First-principles data

crystal; system; theory; mean length of its Mo-Mo bonds to the surface (before the kick) [Å]; length of its Mo-F bond to the surface (before the kick) [Å]; Bader charge of the kicked Mo (before the kick) [e]; mean Bader charge of the F bonded to it (before the kick) [e]; mean Bader charge of the Mo bonded to it (before the kick) [e]
(100) surface of molybdenum, initially bare, with 2.5 fluorine atoms added per square nanometer; recoil ejection of Mo from the surface, Mo pushed directly away from the surface along its normal, 9 Mo-Mo and 1 Mo-F bonds holding it, 1.70 Å beneath the uppermost atom, 0.79 nm² cell at 0 K; r²SCAN; 2.92; 2.15; 0.24; -0.72; 0.06